{"compound": "Fe3GaAl2", "space_group": "Pmmm", "system": "(110) surface", "method": "r²SCAN", "remark": "on (110), next to Al and Fe", "barrier to splitting adsorbed N2 in r2SCAN [eV]": 1.35, "barrier to splitting gaseous N2 in r2SCAN [eV]": 1.19, "energy of N2's fragments side by side in r2SCAN [eV]": -0.77, "transition-state energy for splitting N2 in r2SCAN [eV]": 1.194}